First-principles data

Task: estimate the r²SCAN result for Mn on In's site in bixbyite In2O3 (Ia-3) (C2-symmetric In site, charge +2, 2 unpaired electrons).
Answer: off-center displacement of Mn 0.03 angstrom